Simulation summary

Formula	Symmetry	Method	Volume [Å³/atom]
InZnBa	#12	HSE06	30
Si5C3Sn2	#44	SevenNet-l3i5 (machine-learned potential)	16